Simulation summary

* Sc2GeN in R-3m, No. 166, neutral vacancy on the Ge sublattice (VGe), supercell size: 28 atoms, reference: pure elements: PET-OMat-S (machine-learned potential) formation energy E_f 1.60 eV
* Hg2CdSeTe2 in Cm, No. 8, neutral Cd self-interstitial (Cd(i)), supercell size: 36 atoms, reference: pure elements: LDA (remark: doubtful: it includes the strain energy of another functional's geometry) formation energy E_f 1.15 eV
* Ga2IrHf5 in Fmmm, No. 69, neutral vacancy on the Hf sublattice (VHf) (6-fold site), supercell size: 32 atoms, reference: pure elements: r2SCAN formation energy E_f 2.61 eV
* Ga7InAs2Sb6 in P1, No. 1, neutral vacancy on the Ga sublattice (VGa) (site 6 of 7), supercell size: 32 atoms, reference: pure elements: r2SCAN (remark: doubtful) formation energy E_f 2.73 eV
* ordered Sc0.75Ga0.25N in C2/m, No. 12, neutral vacancy on the N sublattice (VN) (next to 1 Ga and 5 Sc), supercell size: 32 atoms, reference: pure elements: PBEsol formation energy E_f 3.22 eV
* V3NbTa4C4 in P3m1, No. 156, neutral C self-interstitial (C(i)), supercell size: 48 atoms, reference: pure elements: vdW-DF2 (remark: doubtful: it includes the strain energy of another functional's geometry) formation energy E_f -0.02 eV
* Sr2PtNiO6 in R-3, neutral Sr vacancy, 40-atom cell, from the pure elements: HSE06 (remark: doubtful: it includes the strain energy of another functional's geometry) formation energy E_f 10.04 eV
* Rb2KTeH in P4/mmm, neutral H vacancy, 40-atom cell, from the pure elements: vdW-DF-cx (remark: doubtful: it includes the strain energy of another functional's geometry) formation energy E_f 1.45 eV